Simulation summary

## ZnZrO₃ (zinc zirconate) [R-3]
LDA+U results
V/N: 11.2 Å3/atom

## CuSeO3 [P-1], at 8 GPa
LDA+U results
remark: not the ground state
computed bandgap: 0.64 eV
experiment: CuSeO3 (phase not stated) at ambient pressure: band gap 3.9 eV

## Ti₂AlN MAX phase, biaxially strained by +1% in the (0001) plane
HSE06 results
V/N: 13.1 Å3/atom

## Al1 C1 Fe2 La2 Si1 [Cm]
r2SCAN results
V/N: 18.3 Å3/atom

## Pd5AuIn2 [I4/mmm]
PBEsol results
remark: without LO-TO splitting
maximum zone-center phonon frequency (no LO-TO splitting): 203 1/cm

## Al4 Cu3 Pt1 [P4/mmm]
HSE06 results
bulk modulus B: 132 GPa

## Cu2 S2 Si1 Te2 Zn1 [C2]
SCAN+rVV10 results
enthalpy of formation: -0.39 eV/atom

## rutile SnO2 [P42/mnm], +3% biaxial strain in the (100) plane
PBEsol results
frequency of the lowest Γ-point optical mode (negative values denote imaginary frequencies): 120.5 1/cm